DFT results

r2SCAN gives a Zn atom (bonded to 4 O; 2.70 Å from the defect) at interstitial H (charge +1; as a hydroxyl; nearest metals Ga at 2.4 Å, Zn at 2.5 Å, Zn at 2.7 Å, Zn at 2.7 Å and Zn at 3.2 Å) in amorphous InGaZnO4 with a low mass density of 4.75 g cm⁻³ (remark: not checked against measurements; a learned potential made the glass; without the cell's charged background, about 0.2 eV higher per unit of positive charge; with the core hole its sign may differ) an initial-state Zn 1s binding-energy shift (relative to its element's mean in the defect-free film) of -0.25 eV and an initial-state Zn 1s binding-energy shift (relative to the same atom without the defect) of 0.26 eV.